S at the Sc site in the (111)-oriented Al3Sc/TiN coincidence-lattice interface with Ti-terminated TiN, one solute atom per 0.87 nm², matched at 1:4 surface cells, rotated by 0°, TiN strained by -3.4% and -3.4% by r2SCAN (remark: this method missed its lab check; an idealized interface, with no sites tried inside the TiN; the conductor would break within itself first) => Rice-Wang change in the work of separation per solute atom (negative if embrittling) (solute on the Al3Sc fracture surface) 0.07 eV, change in the work of separation per area (solute on the Al3Sc fracture surface) 0.01 J/m²
interstitial C at the metastable form of the coincidence interface of C54 TiSi2(001) with N-terminated TiN(111), one solute atom per 1.38 nm², matched at 7:19 surface cells, rotated by 4.2°, TiN strained by -3.1% and -3.6%, with a the shortest axis and c the longest by RPBE (remark: the same calculation in r2SCAN missed its lab check; an idealized interface, with no sites tried inside the TiN; the clean interface may be only metastable; the fracture surfaces are metastable; the host has moments that may be an artifact; the conductor would break within itself first) => Rice-Wang change in the work of separation per solute atom (negative if embrittling) (solute on the TiSi2 fracture surface) -0.17 eV
B at the Σ11 symmetric tilt grain boundary of bcc Mo with boundary plane (332) and tilt axis [1-10], one solute atom per 0.93 nm² by PBEsol (remark: only its sign in r2SCAN was checked against measurements) => Rice-Wang change in the work of separation per solute atom (negative if embrittling) (solute left where the cleavage finds it) 0.32 eV
N at the Σ27 (115)[1-10] symmetric tilt grain boundary in fcc Cu, one solute atom per 1.00 nm² by PBEsol (remark: only its sign in r2SCAN was checked against measurements) => Rice-Wang change in the work of separation per solute atom (negative if embrittling) (solute left where the cleavage finds it) -0.24 eV
Al-for-Ni substitution at the (110) twin interface in MnP-type NiSi, one solute atom per 0.68 nm² by RPBE (remark: not checked against measurements; the fracture surfaces are metastable; a lower, rearranged form isn't counted) => Rice-Wang change in the work of separation per solute atom (negative if embrittling) (solute at its most stable site on either fracture surface) -1.43 eV
Al segregant at the Ta-terminated Cu(111)/WC-type TaN(0001) coincidence interface, one solute atom per 0.66 nm², matched at 4:3 surface cells, rotated by 30°, TaN strained by -0.6% and -0.6% by r2SCAN (remark: this method missed its lab check; an idealized interface, with no sites tried inside the TaN; the host has moments that may be an artifact; the conductor would break within itself first) => Rice-Wang change in the work of separation per solute atom (negative if embrittling) (solute on the TaN fracture surface) 0.58 eV, change in the work of separation per area (solute on the TaN fracture surface) 0.14 J/m²
P substituting for Al at the Σ5 (310)[001] symmetric tilt grain boundary in CsCl-type RhAl, one solute atom per 0.84 nm² by RPBE (remark: not checked against measurements) => Rice-Wang change in the work of separation per solute atom (negative if embrittling) (solute at its most stable site on either fracture surface) -1.12 eV
WSi2 (C11b) (211) twin boundary with C on Si sites, one solute atom per 0.85 nm² by r2SCAN (remark: not checked against measurements) => Rice-Wang change in the work of separation per solute atom (negative if embrittling) (solute at its most stable site on either fracture surface) 0.19 eV, change in the work of separation per area (solute at its most stable site on either fracture surface) 0.04 J/m², free-surface segregation energy from a substitutional site in bulk WSi2 (negative if bound) (solute at its most stable site on either fracture surface) -1.67 eV